Simulation summary

When the reaction Mo(N(CH3)2)(NH)* + H* → Mo(NH)* + HN(CH3)2* on Mo/N-terminated β-Mo2N(001) is calculated with harmonic transition-state theory on optB88-vdW//rev-vdW-DF2 (remark: the same calculation in rev-vdW-DF2 missed its lab check on barriers; the saddle is only one stage's, and another may be higher; a much lower path may exist; DFT didn't follow the whole path), the log10 of the forward rate constant in s⁻¹ (200 °C, per site at unit coverages) is -8.9, the log10 of the forward rate constant in s⁻¹ (300 °C, per site at unit coverages) is -5.0 and the log10 of the forward rate constant in s⁻¹ (400 °C, per site at unit coverages) is -2.3. When the elementary step Si3H8(ads) + Cl(ads) → SiH3SiH2SiH2(ads) + HCl(ads) on the Si-terminated (10-12) surface of TaSi2 is calculated with harmonic transition-state theory on RPBE//rev-vdW-DF2 (remark: only an estimate, as no saddle converged), the log10 of the forward rate constant in s⁻¹ (200 °C, per site at unit coverages) is 4.3, the log10 of the forward rate constant in s⁻¹ (300 °C, per site at unit coverages) is 5.6, the log10 of the forward rate constant in s⁻¹ (400 °C, per site at unit coverages) is 6.5 and the log10 of the backward rate constant in s⁻¹ (300 °C, per site at unit coverages) is 8.6. When the reaction Al(CH3CH(CH2)CH3)3Cl* → Al(CH3CH(CH2)CH3)3* + Cl* on Al/Sc-terminated Al3Sc(111) is calculated with harmonic transition-state theory on r2SCAN+rVV10//rev-vdW-DF2 (remark: the same calculation in rev-vdW-DF2 missed its lab check on barriers; only an estimate, as no saddle converged), the log10 of the forward rate constant in s⁻¹ (200 °C) is 10.7, the log10 of the forward rate constant in s⁻¹ (300 °C) is 11.1, the log10 of the forward rate constant in s⁻¹ (400 °C) is 11.4 and the log10 of the backward rate constant in s⁻¹ (300 °C, per site at unit coverages) is 6.6. We ran harmonic transition-state theory on optB88-vdW//rev-vdW-DF2 on the reaction Al(CH3)3Cl* → Al(CH3)3* + Cl* on Al-terminated γ-TiAl(110) (remark: the same calculation in rev-vdW-DF2 missed its lab check on barriers; only an estimate, as no saddle converged) and found that its log10 of the forward rate constant in s⁻¹ (200 °C) is 8.6, its log10 of the forward rate constant in s⁻¹ (300 °C) is 9.4, its log10 of the forward rate constant in s⁻¹ (400 °C) is 9.9 and its log10 of the backward rate constant in s⁻¹ (300 °C, per site at unit coverages) is 8.6. When CH2C(O)CHC(C)O* → CH2C(O)CC(C)O* + H* on Mo(321) is calculated with harmonic transition-state theory on rev-vdW-DF2 (remark: this method missed its lab check on barriers), the log10 of the forward rate constant in s⁻¹ (200 °C) is 3.6, the log10 of the forward rate constant in s⁻¹ (300 °C) is 5.3, the log10 of the forward rate constant in s⁻¹ (400 °C) is 6.5 and the log10 of the backward rate constant in s⁻¹ (300 °C, per site at unit coverages) is 3.6. When CHNC* → CH* + CN* over the Si-terminated (011) facet of IrSi (b < a < c) is calculated with harmonic transition-state theory on RPBE//rev-vdW-DF2, the log10 of the forward rate constant in s⁻¹ (200 °C) is 1.2, the log10 of the forward rate constant in s⁻¹ (300 °C) is 3.3, the log10 of the forward rate constant in s⁻¹ (400 °C) is 4.7 and the log10 of the backward rate constant in s⁻¹ (300 °C, per site at unit coverages) is 7.2. When CH3C(C)CHC* → CH2C(C)CHC* + H* on Ru(0001) is calculated with harmonic transition-state theory on r2SCAN+rVV10//rev-vdW-DF2 (remark: the same calculation in rev-vdW-DF2 missed its lab check on barriers), the log10 of the forward rate constant in s⁻¹ (200 °C) is 6.5, the log10 of the forward rate constant in s⁻¹ (300 °C) is 7.6, the log10 of the forward rate constant in s⁻¹ (400 °C) is 8.4 and the log10 of the backward rate constant in s⁻¹ (300 °C, per site at unit coverages) is 5.4. When formation of cyclo[CCH(O)CH2CH2CCHCH2CH]* and H* from cyclo[CCH(O)CH2CH2CCHCH2CH2]* on the Ir(111) facet is calculated with harmonic transition-state theory on rev-vdW-DF2 (remark: this method missed its lab check on barriers), the log10 of the forward rate constant in s⁻¹ (200 °C) is 12.2, the log10 of the forward rate constant in s⁻¹ (300 °C) is 12.4, the log10 of the forward rate constant in s⁻¹ (400 °C) is 12.5 and the log10 of the backward rate constant in s⁻¹ (300 °C, per site at unit coverages) is 6.0. When CH3N(CH2)CH3* + O* → CH3N(CH)CH3* + OH* on W(110) is calculated with harmonic transition-state theory on RPBE//rev-vdW-DF2, the log10 of the forward rate constant in s⁻¹ (200 °C, per site at unit coverages) is -0.8, the log10 of the forward rate constant in s⁻¹ (300 °C, per site at unit coverages) is 1.6, the log10 of the forward rate constant in s⁻¹ (400 °C, per site at unit coverages) is 3.3 and the log10 of the backward rate constant in s⁻¹ (300 °C, per site at unit coverages) is 8.6. When CH3N(C)CH2CHCH2* + O* → CH3N(C)CH2CCH2* + OH* on Ni(111) is calculated with harmonic transition-state theory on r2SCAN+rVV10//rev-vdW-DF2 (remark: the same calculation in rev-vdW-DF2 missed its lab check on barriers), the log10 of the forward rate constant in s⁻¹ (200 °C, per site at unit coverages) is 1.5, the log10 of the forward rate constant in s⁻¹ (300 °C, per site at unit coverages) is 3.6, the log10 of the forward rate constant in s⁻¹ (400 °C, per site at unit coverages) is 5.0 and the log10 of the backward rate constant in s⁻¹ (300 °C, per site at unit coverages) is 3.9. When the splitting of surface-bound CuO into adsorbed copper and oxygen atoms on Cu(111) is calculated with harmonic transition-state theory on optB88-vdW//rev-vdW-DF2 (remark: the same calculation in rev-vdW-DF2 missed its lab check on barriers; the saddle has no imaginary mode on a rigid slab), the log10 of the forward rate constant in s⁻¹ (200 °C) is 11.4, the log10 of the forward rate constant in s⁻¹ (300 °C) is 11.6, the log10 of the forward rate constant in s⁻¹ (400 °C) is 11.7 and the log10 of the backward rate constant in s⁻¹ (300 °C, per site at unit coverages) is 10.8. We ran harmonic transition-state theory on RPBE//rev-vdW-DF2 on the elementary step SiBr2CH3* → CH3* + SiBr2* over the Si termination of C49-TiSi2(021) indexed with a < c < b (remark: a lower path, on which other bonds change too, may exist) and found that its log10 of the forward rate constant in s⁻¹ (200 °C) is -5.2, its log10 of the forward rate constant in s⁻¹ (300 °C) is -2.1, its log10 of the forward rate constant in s⁻¹ (400 °C) is 0.1 and its log10 of the backward rate constant in s⁻¹ (300 °C, per site at unit coverages) is -3.8. When the reaction of adsorbed Ti(NH2)I3 to give adsorbed Ti(HI)(NH)I2 on a slab of TiN(100) terminated by N/Ti is calculated with harmonic transition-state theory on r2SCAN+rVV10//rev-vdW-DF2 (remark: the same calculation in rev-vdW-DF2 missed its lab check on barriers), the log10 of the forward rate constant in s⁻¹ (200 °C) is -12.4, the log10 of the forward rate constant in s⁻¹ (300 °C) is -7.8, the log10 of the forward rate constant in s⁻¹ (400 °C) is -4.5 and the log10 of the backward rate constant in s⁻¹ (300 °C) is 11.1. When the reaction CoCp(CO)2* → Co(cyclo[CCHCHCHCH])(CO)2* + H* on Si-terminated CoSi2(111) precovered with 1.3 Co(Cp) per nm² (slab cell with a surface area of 1.49 nm²) is calculated with harmonic transition-state theory on r2SCAN+rVV10//rev-vdW-DF2 (remark: the same calculation in rev-vdW-DF2 missed its lab check on clean surfaces' barriers; an adsorbed state may be short-lived), the log10 of the forward rate constant in s⁻¹ (200 °C) is 6.6, the log10 of the forward rate constant in s⁻¹ (300 °C) is 7.6 and the log10 of the forward rate constant in s⁻¹ (400 °C) is 8.4. We ran harmonic transition-state theory on RPBE//rev-vdW-DF2 on the reaction NiCp(NO)* → Ni(cyclo[CCHCHCHCH])(NO)* + H* on Si-terminated NiSi2(111) (remark: the barrier may be too low, as DFT didn't follow the whole path) and found that its log10 of the forward rate constant in s⁻¹ (200 °C) is -0.6, its log10 of the forward rate constant in s⁻¹ (300 °C) is 1.7, its log10 of the forward rate constant in s⁻¹ (400 °C) is 3.4, its log10 of the backward rate constant in s⁻¹ (300 °C, per site at unit coverages) is 0.4 and its log10 of the reaction probability per collision from the gas (300 °C) is -14.2. We ran harmonic transition-state theory on rev-vdW-DF2 on the reaction cyclo[CCHCHCHCH]* → cyclo[CCCHCHCH]* + H* on Ni/Si-terminated NiSi(111) precovered with 13.0 Si per nm² (slab cell with a surface area of 1.16 nm²) (remark: this method missed its lab check on clean surfaces' barriers) and found that its log10 of the forward rate constant in s⁻¹ (200 °C) is 2.8, its log10 of the forward rate constant in s⁻¹ (300 °C) is 4.6, its log10 of the forward rate constant in s⁻¹ (400 °C) is 5.9 and its log10 of the backward rate constant in s⁻¹ (300 °C, per site at unit coverages) is -0.3. When the surface step Al(C2H5)2* + RuCl4* → Al(C2H5)2Cl* + RuCl3* on the aluminum-terminated (100) face of RuAl is calculated with harmonic transition-state theory on RPBE//rev-vdW-DF2, the log10 of the forward rate constant in s⁻¹ (200 °C, per site at unit coverages) is 8.0, the log10 of the forward rate constant in s⁻¹ (300 °C, per site at unit coverages) is 8.8 and the log10 of the forward rate constant in s⁻¹ (400 °C, per site at unit coverages) is 9.3. When the reaction AlH(N(CH3)2)2* → AlH(N(CH3)2)* + N(CH3)2* on Al-terminated Al3Ta(110) is calculated with harmonic transition-state theory on rev-vdW-DF2 (remark: this method missed its lab check on barriers), the log10 of the forward rate constant in s⁻¹ (200 °C) is 2.2, the log10 of the forward rate constant in s⁻¹ (300 °C) is 4.2, the log10 of the forward rate constant in s⁻¹ (400 °C) is 5.5, the log10 of the backward rate constant in s⁻¹ (300 °C, per site at unit coverages) is 7.5 and the log10 of the reaction probability per collision from the gas (300 °C) is 0.0. We ran harmonic transition-state theory on RPBE//rev-vdW-DF2 on the elementary step SiCl3N(CH3)2* + * → N(CH3)2* + SiCl3* on tetragonal MoSi2(112) with Si termination (remark: a lower path, on which other bonds change too, may exist; only an estimate, as no saddle converged; the reactant is unbound in this method, so this means little) and found that its log10 of the forward rate constant in s⁻¹ (200 °C) is 3.9, its log10 of the forward rate constant in s⁻¹ (300 °C) is 5.6 and its log10 of the forward rate constant in s⁻¹ (400 °C) is 6.8. When the reaction NbBr5* + H* → NbBr4* + HBr* on Si-terminated NbSi2(10-12) is calculated with harmonic transition-state theory on r2SCAN+rVV10//rev-vdW-DF2 (remark: the same calculation in rev-vdW-DF2 missed its lab check on barriers; a lower path, on which other bonds change too, may exist; probably too high; only an estimate, as no saddle converged; further bonds break past the saddle), the log10 of the forward rate constant in s⁻¹ (200 °C, per site at unit coverages) is -1.8, the log10 of the forward rate constant in s⁻¹ (300 °C, per site at unit coverages) is 1.1, the log10 of the forward rate constant in s⁻¹ (400 °C, per site at unit coverages) is 3.1 and the log10 of the backward rate constant in s⁻¹ (300 °C, per site at unit coverages) is 6.7. When CH3CHCH2* -> CH3CCH2* + H* on δ-Ni2Si(100) with Ni termination, in the b < a < c setting is calculated with harmonic transition-state theory on r2SCAN+rVV10//rev-vdW-DF2 (remark: the same calculation in rev-vdW-DF2 missed its lab check on barriers), the log10 of the forward rate constant in s⁻¹ (200 °C) is 3.9, the log10 of the forward rate constant in s⁻¹ (300 °C) is 5.4, the log10 of the forward rate constant in s⁻¹ (400 °C) is 6.5, the log10 of the backward rate constant in s⁻¹ (300 °C, per site at unit coverages) is 9.6 and the log10 of the reaction probability per collision from the gas (300 °C) is 0.0. When the PtSi(011) surface reaction cyclo[C(CH3)(SiCl)CHCHCHCH]* → cyclo[C(CH3)(Si)CHCHCHCH]* + Cl* (silicon termination, unit cell with b < a < c) is calculated with harmonic transition-state theory on optB88-vdW//rev-vdW-DF2 (remark: the same calculation in rev-vdW-DF2 missed its lab check on barriers; the surface itself rearranges), the log10 of the forward rate constant in s⁻¹ (200 °C) is 8.9, the log10 of the forward rate constant in s⁻¹ (300 °C) is 9.6 and the log10 of the forward rate constant in s⁻¹ (400 °C) is 10.0. We ran harmonic transition-state theory on RPBE//rev-vdW-DF2 on AlH(CH3)2I* → Al(CH3)2I* + H* on the Al-terminated θ-CuAl2(001) surface and found that its log10 of the forward rate constant in s⁻¹ (200 °C) is 7.4, its log10 of the forward rate constant in s⁻¹ (300 °C) is 8.3, its log10 of the forward rate constant in s⁻¹ (400 °C) is 8.9 and its log10 of the backward rate constant in s⁻¹ (300 °C, per site at unit coverages) is 10.3. We ran harmonic transition-state theory on optB88-vdW//rev-vdW-DF2 on the surface reaction RhCl3* → RhCl2* + Cl* on the Si-terminated MnP-type RhSi(011) surface (axes b < a < c) (remark: the same calculation in rev-vdW-DF2 missed its lab check on barriers; the barrier may be too low, as DFT didn't follow the whole path; it probably has a faster way to split) and found that its log10 of the forward rate constant in s⁻¹ (200 °C) is 8.7, its log10 of the forward rate constant in s⁻¹ (300 °C) is 9.5, its log10 of the forward rate constant in s⁻¹ (400 °C) is 10.0, its log10 of the backward rate constant in s⁻¹ (300 °C, per site at unit coverages) is 2.1 and its log10 of the reaction probability per collision from the gas (300 °C) is 0.0.